DFT results

Experimentally, In2Se3 (α) has a thermal conductivity of 1.05 W/(m K) (300 K). Within Boltzmann equation in PBEsol, γ-diindium triselenide (temperature: 300) is found to have an average phonon thermal conductivity at room temperature from Boltzmann transport with the PBEsol functional of 1.05 W/m-K, a phonon thermal conductivity κ$_{ph}$ in the direction where it is lowest, from the Boltzmann equation with the PBEsol functional at room temperature of 1.04 W/m-K, a lattice thermal conductivity anisotropy κ$_{max}$/κ$_{min}$ at room temperature (PBEsol, BTE) of 1.01, a PBEsol-BTE average phonon linewidth normalized by frequency at room temperature of 2.90 % and a coherence fraction κ$_C$/κ$_L$ at room temperature (PBEsol, BTE) of 14.00 %.
K$_3$LiSi$_4$ [Pnma] (temperature: 300) was studied in Boltzmann equation in PBEsol, where its average phonon thermal conductivity at room temperature from Boltzmann transport with the PBEsol functional equals 0.57 W/m-K, its phonon thermal conductivity κ$_{ph}$ in the direction where it is lowest, from the Boltzmann equation with the PBEsol functional at room temperature equals 0.54 W/m-K, its lattice thermal conductivity anisotropy κ$_{max}$/κ$_{min}$ at room temperature (PBEsol, BTE) equals 1.10, its PBEsol-BTE average phonon linewidth normalized by frequency at room temperature equals 5.10 % and its coherence fraction κ$_C$/κ$_L$ at room temperature (PBEsol, BTE) equals 36.00 %.
Within Boltzmann equation in PBEsol, ZnGa$_4$ON$_4$ [R3m] (temperature: 300, grain: 20) is found to have an average phonon thermal conductivity at room temperature from Boltzmann transport with the PBEsol functional of 69.95 W/m-K, a phonon thermal conductivity κ$_{ph}$ in the direction where it is lowest, from the Boltzmann equation with the PBEsol functional at room temperature of 48.45 W/m-K, a lattice thermal conductivity anisotropy κ$_{max}$/κ$_{min}$ at room temperature (PBEsol, BTE) of 1.67, a PBEsol-BTE average phonon linewidth normalized by frequency at room temperature of 0.48 %, a coherence fraction κ$_C$/κ$_L$ at room temperature (PBEsol, BTE) of 0.15 % and a mean phonon thermal conductivity κ$_{ph}$ at room temperature and 20 nm grain size from the Boltzmann transport equation with PBEsol force constants of 11.23 W/m-K.
Within Boltzmann equation in PBEsol, calcite-type gallium borate [R-3c] (temperature: 300, grain: 20) is found to have an average phonon thermal conductivity at room temperature from Boltzmann transport with the PBEsol functional of 16.05 W/m-K, a phonon thermal conductivity κ$_{ph}$ in the direction where it is lowest, from the Boltzmann equation with the PBEsol functional at room temperature of 15.83 W/m-K, a lattice thermal conductivity anisotropy κ$_{max}$/κ$_{min}$ at room temperature (PBEsol, BTE) of 1.04, a PBEsol-BTE average phonon linewidth normalized by frequency at room temperature of 1.16 %, a coherence fraction κ$_C$/κ$_L$ at room temperature (PBEsol, BTE) of 2.24 % and a mean phonon thermal conductivity κ$_{ph}$ at room temperature and 20 nm grain size from the Boltzmann transport equation with PBEsol force constants of 6.50 W/m-K.
LiMoO$_2$ [P-1] (temperature: 300) was studied in Boltzmann equation in PBEsol, where its average phonon thermal conductivity at room temperature from Boltzmann transport with the PBEsol functional equals 5.27 W/m-K, its phonon thermal conductivity κ$_{ph}$ in the direction where it is lowest, from the Boltzmann equation with the PBEsol functional at room temperature equals 2.94 W/m-K, its lattice thermal conductivity anisotropy κ$_{max}$/κ$_{min}$ at room temperature (PBEsol, BTE) equals 2.38, its PBEsol-BTE average phonon linewidth normalized by frequency at room temperature equals 4.22 % and its coherence fraction κ$_C$/κ$_L$ at room temperature (PBEsol, BTE) equals 10.67 %.
orthorhombic BeSiN2 [Pna21] (temperature: 300) was studied in Boltzmann equation in PBEsol, where its average phonon thermal conductivity at room temperature from Boltzmann transport with the PBEsol functional equals 157.51 W/m-K, its phonon thermal conductivity κ$_{ph}$ in the direction where it is lowest, from the Boltzmann equation with the PBEsol functional at room temperature equals 153.50 W/m-K, its lattice thermal conductivity anisotropy κ$_{max}$/κ$_{min}$ at room temperature (PBEsol, BTE) equals 1.04, its PBEsol-BTE average phonon linewidth normalized by frequency at room temperature equals 0.16 % and its coherence fraction κ$_C$/κ$_L$ at room temperature (PBEsol, BTE) equals 0.16 %.
half-Heusler ZrNiGe (temperature: 300) was studied in Boltzmann equation in PBEsol, where its average phonon thermal conductivity at room temperature from Boltzmann transport with the PBEsol functional equals 20.93 W/m-K, its phonon thermal conductivity κ$_{ph}$ in the direction where it is lowest, from the Boltzmann equation with the PBEsol functional at room temperature equals 20.93 W/m-K, its lattice thermal conductivity anisotropy κ$_{max}$/κ$_{min}$ at room temperature (PBEsol, BTE) equals 1.00, its PBEsol-BTE average phonon linewidth normalized by frequency at room temperature equals 0.51 % and its coherence fraction κ$_C$/κ$_L$ at room temperature (PBEsol, BTE) equals 0.43 %.
Within Boltzmann equation in PBEsol, CdZnSb$_2$ [P2$_1$/c] (temperature: 300) is found to have an average phonon thermal conductivity at room temperature from Boltzmann transport with the PBEsol functional of 0.84 W/m-K, a phonon thermal conductivity κ$_{ph}$ in the direction where it is lowest, from the Boltzmann equation with the PBEsol functional at room temperature of 0.76 W/m-K, a lattice thermal conductivity anisotropy κ$_{max}$/κ$_{min}$ at room temperature (PBEsol, BTE) of 1.27, a PBEsol-BTE average phonon linewidth normalized by frequency at room temperature of 5.83 % and a coherence fraction κ$_C$/κ$_L$ at room temperature (PBEsol, BTE) of 19.03 %.
Tl$_2$AgAl$_3$Si$_3$O$_{12}$ [Cc] (temperature: 300) was studied in Boltzmann equation in PBEsol, where its average phonon thermal conductivity at room temperature from Boltzmann transport with the PBEsol functional equals 0.96 W/m-K, its phonon thermal conductivity κ$_{ph}$ in the direction where it is lowest, from the Boltzmann equation with the PBEsol functional at room temperature equals 0.89 W/m-K, its lattice thermal conductivity anisotropy κ$_{max}$/κ$_{min}$ at room temperature (PBEsol, BTE) equals 1.21, its PBEsol-BTE average phonon linewidth normalized by frequency at room temperature equals 4.05 % and its coherence fraction κ$_C$/κ$_L$ at room temperature (PBEsol, BTE) equals 48.90 %.
calcite-type AlBO3 [R-3c] (temperature: 300, grain: 20) was studied in Boltzmann equation in PBEsol, where its average phonon thermal conductivity at room temperature from Boltzmann transport with the PBEsol functional equals 41.04 W/m-K, its phonon thermal conductivity κ$_{ph}$ in the direction where it is lowest, from the Boltzmann equation with the PBEsol functional at room temperature equals 39.28 W/m-K, its lattice thermal conductivity anisotropy κ$_{max}$/κ$_{min}$ at room temperature (PBEsol, BTE) equals 1.07, its PBEsol-BTE average phonon linewidth normalized by frequency at room temperature equals 0.57 %, its coherence fraction κ$_C$/κ$_L$ at room temperature (PBEsol, BTE) equals 1.06 % and its mean phonon thermal conductivity κ$_{ph}$ at room temperature and 20 nm grain size from the Boltzmann transport equation with PBEsol force constants equals 15.16 W/m-K.
Within Boltzmann equation in PBEsol, GdLuO$_2$(O$_2$) [Cm] (temperature: 300) (remark: without scattering by spins) is found to have an average phonon thermal conductivity at room temperature from Boltzmann transport with the PBEsol functional of 14.13 W/m-K, a phonon thermal conductivity κ$_{ph}$ in the direction where it is lowest, from the Boltzmann equation with the PBEsol functional at room temperature of 12.42 W/m-K and a lattice thermal conductivity anisotropy κ$_{max}$/κ$_{min}$ at room temperature (PBEsol, BTE) of 1.23.
ReTeS [F-43m] (temperature: 300) was studied in Boltzmann equation in PBEsol, where its average phonon thermal conductivity at room temperature from Boltzmann transport with the PBEsol functional equals 11.36 W/m-K, its phonon thermal conductivity κ$_{ph}$ in the direction where it is lowest, from the Boltzmann equation with the PBEsol functional at room temperature equals 11.36 W/m-K, its lattice thermal conductivity anisotropy κ$_{max}$/κ$_{min}$ at room temperature (PBEsol, BTE) equals 1.00, its PBEsol-BTE average phonon linewidth normalized by frequency at room temperature equals 0.30 % and its coherence fraction κ$_C$/κ$_L$ at room temperature (PBEsol, BTE) equals 1.00 %.